At the rev-vdW-DF2 level, solid BiRh(O2CCF3)4 (molecular crystal, space group Pna21, 4 formula units per primitive cell) shows a smallest intermolecular Rh–O separation of 2.61 Å.